r²SCAN gives TaNbRu3Co3 (P4mm, no. 99) a volume of 13.2 Å³ per atom.